Calculated properties

We ran r²SCAN shifted to the HSE06 gap on monoclinic K2Al2H2O3 (#12) and found that its index of refraction for 589 nm light polarized perpendicular to the bc-plane is 1.57, its refractive index n along [010] at λ = 589 nm is 1.58 and its refractive index n in the crystallographic c direction at λ = 589 nm is 1.60.

We ran r²SCAN+rVV10 shifted to the HSE06 gap on triclinic C18H12O14Y2 (#2) and found that its principal refractive index at 589 nm (28° from b) is 1.67, its refractive index at 589 nm in a direction 25° from the a axis is 1.72 and its refractive index at 589 nm at 42° to the c axis is 1.90.